## HCOOH* → COOH* + H* on Ru(0001) with 1.9 nm⁻² of preadsorbed 1,3-cyclohexadiene, 1.59 nm² cell, chd: 1,3-cyclohexadiene
r2SCAN+rVV10//rev-vdW-DF2 results
remark: the same calculation in rev-vdW-DF2 missed its lab check on clean surfaces' barriers; the clean surface's cell may differ in width
change in transition-state energy from the clean surface, with both energies relative to the gas: 0.26 eV

## HCOOH* decomposition to HCOO* and H* on the (111) face of iridium carrying 3.1 acetylacetonate groups per square nanometer, 1.61 nm² cell, acac: acetylacetonate
rev-vdW-DF2 results
remark: this method missed its lab check on clean surfaces' barriers; the layer has a lower arrangement that the search missed; counts from the reactant's rearranged layer; the top may be too high, as its layer is in a higher form than the reactant's; the search may have missed a lower arrangement of the layer; it binds differently on the clean surface; the clean surface's cell may differ in width
change in transition-state energy from the clean surface, with both energies relative to the gas: 0.50 eV